## NaNpCl₄ (space group #74)
r2SCAN+rVV10 results
volume: 30.7 Å³ per atom

## Sn₂TeS (space group #26)
r2SCAN+rVV10 results
volume: 28.9 Å³ per atom